Calculated properties

Q: What does PBEsol on HSE06 geometries give for C on B's site next to interstitial H in BN [F-43m] (charge +1, spin 1/2, about C3v symmetry, nucleus: N with 4 B at 1.53 to 1.57 Å, 3.69 Å from the atom with the most spin, mean of 3 alike)?
A: The ¹⁴N isotropic hyperfine coupling constant is 3.71 MHz, the ¹⁴N dipolar HFCC A_dip (A∥ = A_iso + 2A_dip) is 0.52 MHz, the ¹⁴N NQCC is 0.12 MHz and the integrated spin magnetization in the atom's Voronoi volume is 0.009 electrons.

Q: What does r2SCAN on HSE06 geometries give for Y on Al's site next to interstitial N in wurtzite AlN [P63mc] (charge +1, spin 1, about C1 symmetry, nucleus: N with 4 Al at 1.84 to 1.91 Å, 2.89 Å from the atom with the most spin) (remark: in a test radical the isotropic part was over 25% off the all-electron value)?
A: The ¹⁴N isotropic hyperfine coupling constant is 3.07 MHz and the ¹⁴N dipolar HFCC A_dip (A∥ = A_iso + 2A_dip) is 0.96 MHz.